Simulation summary

crystal; symmetry; system; method; result
Ir3Rh; C2/m; (010) surface, 8.1 Å film; PBEsol; surface energy σ 3.25 J/m²
CuCo2; C2/m; (1 0 0) slab, 9.0 Å film; LDA; E_vac − EF 4.66 eV